{"formula": "a-HfO2 (6.7 OH/nm²)", "case": "reaction SiH4 → SiH3* + H*, cell footprint 1.19 nm², gas pressure set to 10 Pa", "xc": "transition-state theory on rev-vdW-DF2//r2SCAN+rVV10", "remark": "this method missed its lab check on sticking probabilities; a higher saddle may lie on the way; one patch of a glass that a learned potential made; other bonds change too; the saddle covers only part of the step; with estimated vibrations", "common logarithm of the forward reaction rate coefficient (per second, from the adsorbed state) at 250 °C": 4.1}
{"formula": "amorphous Si3N4 with 4.3 NH2 and 4.3 NH per nm²", "case": "reaction [C5H7O2]* + HfCpCl3 → Cl* + [C5H7O2]Hf(C5H5)Cl2 (HfCpCl3 = trichloro(cyclopentadienyl)hafnium) at a full inhibitor layer of acetylacetone (enol) (bound by Hacac + NH2* → C5H7O2* + NH3; 3.4 per nm²), less one molecule per cell,, 1.16 nm² cell, gas at 10 Pa", "xc": "transition-state theory on HSE06-D3(BJ)//r2SCAN+rVV10", "remark": "not checked against measurements; its edge-sharing tetrahedra may be unusually reactive; one patch of a glass that a learned potential made; the slab has a lower form; with estimated vibrations", "common logarithm of the forward reaction rate coefficient (per second, from the adsorbed state) at 250 °C": -9.7}
{"formula": "a-SiO2 (4.1 OH/nm²)", "case": "reaction MeSO3H → O3SMe* + H* (by O-H scission, opening one of the surface's Si-O bonds; MeSO3H = methanesulfonic acid), cell footprint 1.45 nm², gas pressure set to 10 Pa", "xc": "transition-state theory on rev-vdW-DF2//r2SCAN+rVV10", "remark": "this method missed its lab check on sticking probabilities; a lower path may exist; one patch of a glass that a learned potential made; the slab has a lower form; with estimated vibrations", "common logarithm of the forward reaction rate coefficient (per second, from the adsorbed state) at 250 °C": -0.4}
{"formula": "clean (0001) surface of ruthenium", "case": "reaction Ti(NMe2)4 → Ti(NMe2)3* + NMe2* (Ti(NMe2)4 = tetrakis(dimethylamido)titanium) at a full inhibitor layer of (dimethylamino)trimethylsilane (bound by SiMe3(NMe2) → SiC5H14N* + ½ H2; 1.9 per nm²), cell footprint 1.57 nm², gas pressure set to 10 Pa", "xc": "transition-state theory on rev-vdW-DF2//r2SCAN+rVV10", "remark": "not checked against measurements; from a constrained structure, not a true saddle; the inhibitors move aside, over an unknown barrier; the top may be a constrained point on the way into the layer; with estimated vibrations", "common logarithm of the forward reaction rate coefficient (per second, from the adsorbed state) at 250 °C": -1.7}
{"formula": "amorphous Al2O3 with 7.2 OH per nm²", "case": "reaction WF6 → WF5* + F* at a full inhibitor layer of acetic acid (bound by AcOH + OH* → C2H3O2* + H2O; 5.4 per nm²), less one molecule per cell,, 1.11 nm² cell, gas at 10 Pa", "xc": "transition-state theory on rev-vdW-DF2//r2SCAN+rVV10", "remark": "not checked against measurements; a higher saddle may lie on the way; a surface atom is drawn up, over an unknown barrier; from a constrained structure, not a true saddle; one patch of a glass that a learned potential made; the reference layer relaxed to a lower form; the slab has a lower form; the top may be a constrained point on the way into the layer; with estimated vibrations", "common logarithm of the forward reaction rate coefficient (per second, from the adsorbed state) at 400 °C": -8.5}
{"formula": "clean (110) surface of tungsten", "case": "reaction Mo(MeCp)(CO)2(NO) → Mo(MeCp)(CO)(NO)* + CO* (Mo(MeCp)(CO)2(NO) = dicarbonyl(methylcyclopentadienyl)(nitrosyl)molybdenum) at a full inhibitor layer of butanethiol (bound by BuSH → C4H9* + S* + ½ H2; 2.7 per nm²), cell footprint 1.48 nm², gas pressure set to 10 Pa", "xc": "transition-state theory on rev-vdW-DF2//r2SCAN+rVV10", "remark": "not checked against measurements; from a constrained structure, not a true saddle; the inhibitors move aside, over an unknown barrier; the top may be a constrained point on the way into the layer; with estimated vibrations", "common logarithm of the forward reaction rate coefficient (per second, from the adsorbed state) at 250 °C": -0.8}